DFT results

AgAlTeSe [I212121] / BLYP / calculated Eg 1.14 eV